HfSi<sub>2</sub> (hafnium disilicide) (Cmcm), V_HfV_Si | PBEsol + transition-state theory with r2SCAN vibrations (remark: the same calculation in r2SCAN missed its lab check on diffusion in compounds; a lower path may exist) | log10 of the defect's own diffusion coefficient in cm²/s at 300 °C (along c): -20.3
α-aluminium oxide, Zn-on-Al substitution next to a C-on-Al substitution, charge +2, C1 symmetry, local vibrational mode: the 3rd highest of 3, mostly of atoms other than the defect's C | r2SCAN meta-GGA | share of the mode's kinetic energy (on an O 1.31 Å from the defect's C): 0.34 | share of the mode's kinetic energy (on an O 1.30 Å from the defect's C): 0.32 | share of the mode's kinetic energy (on an O 1.28 Å from the defect's C): 0.32
P solute at the fcc Cu Σ5 (001) twist boundary, substitutional (Cu replaced), solute loading 3.13 atoms per nm² | PBEsol + Landauer transport (remark: the same calculation in r2SCAN missed its lab check on pure metals' clean boundaries; the solute changed the boundary's structure; may not be converged) | specific resistance added to the clean boundary's: 0.349 fΩ m² | specific resistance: 0.509 fΩ m² | mean electron reflection probability: 36.1 % | Landauer conductance per area: 0.7088 ×10¹⁵ S/m²
zinc-blende-type GaN alloyed with Ge, with cation-site fractions of 18.8% Ge and 6.25% compensating vacancies, fully relaxed Ga<sub>36</sub>Ge<sub>9</sub>N<sub>48</sub> supercell, one special quasi-random structure | DFT-LDA (remark: not checked against measurements) | energy relative to the wurtzite phase: 24.7 meV per formula unit
wurtzite GaN with Li on 4.17% of the cation sites and Zr on 8.33% of the cation sites, stress-free, one quasi-random Ga42Zr4Li2N48 cell | HSE06 hybrid DFT (remark: the same calculation in r2SCAN+rVV10 missed its lab check) | optical permittivity perpendicular to c: 5.28 | optical permittivity along c: 5.43
a-InGaO (In:Ga = 1:1), In atom (with a share of the trapped electrons; neighbours O at 2.09, 2.19, 2.29 and 2.38 Å; nearest metal In at 2.87 Å; 1.55 Å from the defect) at an O vacancy (charge 0; the missing O was bonded to 2 In and 1 Ga; nearest metals In at 1.6 Å, In at 1.8 Å, Ga at 2.2 Å, Ga at 3.6 Å and Ga at 3.7 Å) | r2SCAN ΔSCF (remark: not checked against measurements; a learned potential made the glass) | core-level In 3d binding-energy shift (relative to its element's mean in the defect-free film): -0.56 eV
low-density amorphous InGaZnO<sub>4</sub> (5.53 g/cm³) with an O vacancy | HISS (remark: a learned potential made the glass; not checked against measurements; in r2SCAN it would probably ionise first at most sites; a larger cell would probably lower r2SCAN's barrier at most sites) | standard deviation over sites of the lowest single-hop barrier (charge 0, the vacancy moves): 0.98 eV
V_C near SiO<sub>2</sub>/4H-SiC on the polar (0001) and (000-1) faces, interface 2: SiO<sub>2</sub> on the (000-1) C-polar face of 4H-SiC, site 5.8 Å into the 4H-SiC, 4 Si neighbours | TASK (remark: one site in one model; shallow levels aren't counted) | stable charge with the Fermi level at the VBM of 4H-SiC: 2 e | stable charge with the Fermi level at the CBM of 4H-SiC: -2 e
La-doped polar orthorhombic HfO<sub>2</sub> (Pca2₁) with La on 6.25% of cation sites and charge-compensating vacancies on 1.56% of O sites, (111) film, equibiaxial strain -1%, one SQS realization, cell contents Hf<sub>30</sub>La<sub>2</sub>O<sub>63</sub> | r2SCAN+rVV10 | density: 10.305 g/cm³ | effective polar phonon frequency: 304 cm-1
amorphous Si3N4 with 4.3 NH2 and 4.3 NH per nm², HfCl4 adsorbed on a full inhibitor layer of pivalic acid (bound by tBuCOOH + NH2* → C5H9O2* + NH3; 3.4 per nm²), less one molecule per cell,, 1.16 nm² cell | transition-state theory on rev-vdW-DF2//r2SCAN+rVV10 (remark: not checked against measurements; one patch of a glass that a learned potential made; the slab has a lower form; with estimated vibrations) | Arrhenius activation energy of molecular desorption (250 °C): 1.04 eV | log10 of the rate constant of molecular desorption in s⁻¹ (150 °C): 6.5 | log10 of the rate constant of molecular desorption in s⁻¹ (250 °C): 8.8 | log10 of the rate constant of molecular desorption in s⁻¹ (350 °C): 10.4
gas-phase dissociative ionization e⁻ + MoO2Et → Mo(O)Et⁺ (rearranged) + O + 2 e⁻ | r2SCAN-D4//ωB97X-D3(BJ) (remark: not checked against measurements; a ground state's spin is unsure) | thermochemical threshold energy at 0 K: 14.33 eV
gaseous In(SiH3)2, name: bis(silyl)indium | ωB97M-V without VV10//ωB97X-D3(BJ) (remark: not checked against measurements) | mean static electronic polarizability: 17.8 Å³